Calculated properties

r2SCAN+rVV10 predicts that the reaction Mo(CO)6 → Mo(CO)5* + CO at a full inhibitor layer of acetic acid (bound by AcOH + NH2* → C2H3O2* + NH3; 4.3 per nm²), less one molecule per cell, on amorphous Si3N4 with 4.3×10¹⁴ cm⁻² NH2 and 4.3×10¹⁴ cm⁻² NH (simulation cell cross-section 1.16 nm²) (remark: one patch of a glass that a learned potential made; the slab has a lower form) has a Bader partial charge on the reacting N atom in the transition-state structure of -1.93 e, a Bader partial charge on the reacting Mo atom in the transition-state structure of 1.43 e and a Bader partial charge on the reacting C atom in the transition-state structure of 1.11 e.